Simulation summary

According to DFT-PBEsol, the band of the bend of CH bonded to two C (mixed with the C-C stretch of CH bonded to two C; bend of CH bonded to two C and Si; the 4th highest in wavenumber of 7 such; one mode per cell) at the reacting site after the step Si-H* + CoCp2 → Si-C5H5* + CoH(C5H5) on Si(100)-(2×1), with one H on each dimer atom (1.2 nm² cell) (remark: not checked against measurements; the product may have lower forms) has an infrared intensity (per cell, field normal to the surface) of 5.1 km/mol.